Computed values

(0 0 1)-oriented triclinic LiO4Re surface (P-1, triclinic), 3 O termination above Li, from the bulk band edges by r²SCAN → ionization potential (IP) 8.63 eV
(1 0 0)-oriented orthorhombic Er2S4Sr surface (Pnma, orthorhombic), Sr termination above S, from the bulk band edges by HSE06 (remark: 4f levels left out) → ionization potential (IP) 5.20 eV
cooperite (PtS), (1 0 0) surface plane, a half-occupied layer of PtS2 termination above Pt, from the bulk band edges by HSE06 → ionization potential (IP) 6.56 eV
Cr2P5O16 (P2/c), (100) surface, ending in half a plane of O over half a plane of O and O, from the bulk band edges by HSE06 → ionization potential (IP) 9.17 eV
(1 0 -1)-oriented monoclinic Co2F8MgSr surface (P2/m, monoclinic), F termination above F and 2 F, from the bulk band edges by HSE06 → ionization potential (IP) 7.28 eV
(0 0 1)-oriented monoclinic BiO4Sc surface (P2/c, monoclinic), a half-occupied layer of O termination above a half-occupied layer of O and BiSc, from the bulk band edges by r²SCAN → ionization potential (IP) 7.50 eV
(0 1 0)-oriented monoclinic AgF4K2 surface, F termination above K, from the bulk band edges by r²SCAN → ionization potential (IP) 5.40 eV
AlCrTaO6 (P42nm), (100) surface, ending in 3 O over AlCrTa, from the bulk band edges by r²SCAN → ionization potential (IP) 6.68 eV
(1 0 0)-oriented tetragonal Ba4O12TiZr3 surface (P4/mmm, tetragonal), Ba4O4 termination above Zr3TiO8, from the bulk band edges by HSE06 → ionization potential (IP) 4.34 eV
(2 0 -1)-oriented monoclinic Ba2InIrO6 surface (C2/m, monoclinic), Ba termination above O, from the bulk band edges by r²SCAN → ionization potential (IP) 3.44 eV
(10-12)-oriented hexagonal CdTe surface (P6422, hexagonal), CdTe termination above CdTe and CdTe, from the bulk band edges by HSE06 → ionization potential (IP) 5.69 eV [experimental value: CdTe (F-43m): ionisation energy = 5.8 eV]
(0 1 0)-oriented dittmarite-type NH4CoPO4·H2O surface, 2 H termination above N, 2 H and O, from the bulk band edges by r²SCAN+U+rVV10 → ionization potential (IP) 3.40 eV